formula	symmetry	system	theory	remark	result
Nb3Al2N	P4132	neutral N vacancy	r²SCAN	-	net moment change per monovacancy (ΔM$_{vac}$) 0.00 μ_B
PbLa$_{3}$N	Pm$\bar{3}$m	(1 0 0) slab	r²SCAN+rVV10	-	surface energy γ 0.95 J/m2
Mg4Zr	C2/m	-	r²SCAN	-	ΔH$_{f}$ 0.03 eV per atom
kesterite ZnAg$_{2}$GeS$_{4}$	-	-	r²SCAN	-	donor level depth E$_{C}$ − E$_{D}$ (hydrogenic model) 32.0 meV; effective donor Bohr radius a$_{D}$ 24.5 Å; static dielectric constant for point-charge screening 9.2
Al$_{2}$Sr$_{3}$As$_{4}$	C2/c	-	r²SCAN+rVV10	-	bulk modulus K 51 GPa
Al$_{3}$Mn	P$\bar{6}$m2	(21$\bar{3}$0) slab	r²SCAN	-	surface energy γ 1.37 J/m2
Zn$_{2}$NiSr$_{3}$	Pnma	(1 0 0) slab	r²SCAN+rVV10	-	surface energy γ 0.60 J/m2
SnBeCu$_{2}$Te$_{4}$	I$\bar{4}$	(1 2 3) slab	r²SCAN+rVV10	may be polar	surface energy γ 0.56 J/m2
Sn$_{2}$BeMgP$_{4}$	I$\bar{4}$	-	r²SCAN	-	volume 22.3 Å^3/atom
Ca8GaCr7F40	P-1	-	r²SCAN+U	the magnetic order is undecided	maximum magnetic moment on an individual atom 2.38 μ_B; J$_{s}$ 0.04 T; magnetic energy difference ΔE = E$_{other}$ − E$_{FM}$ (lowest-energy other order) -2 meV per magnetic atom
MgBi$_{4}$O$_{8}$	P$\bar{1}$	-	r²SCAN	-	computed electronic band gap 1.41 eV
Ga$_{2}$Ca$_{2}$O$_{5}$	Ima2	-	r²SCAN (on a learned potential's structures, which DFT didn't relax again where its forces were small, with any size correction from that potential's own relaxations)	-	E$_{m}$ (Cu_i, lowest-barrier path) 0.392 eV
Sc4CS2	Cmmm	-	r²SCAN	-	ΔH$_{f}$ -1.49 eV per atom
Ga$_{3}$CuAs$_{2}$Te$_{2}$	P$\bar{4}$m2	(0 0 1) slab	r²SCAN	on (001), next to Cu and Te	dissociative adsorption barrier of gas-phase H$_{2}$ (r2SCAN) 1.678 eV; r²SCAN co-adsorption energy of adjacent H$_{2}$ fragments 1.62 eV; E$_{TS}$(H$_{2}$ dissociation, r²SCAN) 1.68 eV
BeMgTe$_{2}$	I$\bar{4}$2d	-	HSE06 with spin-orbit coupling	-	CBM k-linear spin-splitting strength (HSE06+SOC) 0.00 eV Å; Rashba contribution to the spin texture at the conduction band edge (HSE06) 0.00 %; ΔE$_{valley}$ (VBM, HSE06) 0.000 meV; direct–fundamental bandgap difference ΔE$_{g}$ in HSE06 with SOC 0.00 eV
Ir$_{3}$Ca$_{2}$O$_{8}$	R$\bar{3}$m	-	r²SCAN	-	ρ$_{calc}$ 7.69 g/cm^3; decomposition energy (negative if stable) 56 meV atom⁻¹; cohesive energy 5.34 eV per atom; DOS at E$_{F}$ 0.23 per eV per atom